First-principles data

formula, space group, system, lab value, theory, remark, result
Sn2GeSi, Cm, "(010) surface, 5.5 Å film", -, revPBE, -, surface energy 0.22 J m⁻²
InSi2VO8, I-4m2, "neutral vanadium-on-Si antisite (site 1 of 2), 36-atom cell, from the pure elements", -, PBE, -, defect formation energy 0.12 eV
RbKBrI, P4/mmm, "neutral I vacancy (V_I), 32-atom cell, from the pure elements", -, PBE, -, defect formation energy 3.62 eV
In2Ga4P5As, Pm, "Ge substituting for P (site 4 of 5), 20% Ge", -, r²SCAN, -, calculated max. energy gap near EF 0.545 eV; calculated E_LUMO − E_HOMO 0.000 eV
(11-20)-oriented NaBiF4 surface, R-3m, 4.0 Å film, -, rSCAN, -, calculated energy band gap 4.97 eV
(010)-oriented Pb5SSe2Te2 surface, R3m, 4.4 Å film, -, PET-OMAD-S (machine-learned potential), -, surface energy 0.25 J m⁻²
LaAc, P4/mmm, -, -, PBEsol+SOC, doubtful: it includes the strain energy of another functional's geometry, ΔE_mix vs. Fm-3m Ac and Fm-3m La 2.507 meV/atom
(110)-oriented sphalerite-type CdSe surface, -, 8.7 Å film, CdSe (P63mc): electron affinity = 4.95 eV (approximate value), HSE06@PBE, -, CBM depth below vacuum 4.18 eV
WMoTe4, Pmma, "sheet, 1 layer", -, rVV10, -, ionisation energy 4.92 eV
(110)-oriented InP surface, -, 6.2 Å film, "surface energy = 0.86 J/m² ((110) face, fracture surface energy)", MACE-MPA-0 (machine-learned potential), -, surface energy 0.57 J m⁻²
(001)-oriented CdBiS2Cl surface, Pnma, 6.3 Å film, -, MACE-MPA-0+D3(BJ) (machine-learned potential), -, surface energy 0.62 J m⁻²
Ca2Nb2O7, Fd-3m, "Zr-for-Nb substitution (Zr_Nb), 1 in 8", -, PBEsol, -, substitution energy E_sub -0.11 eV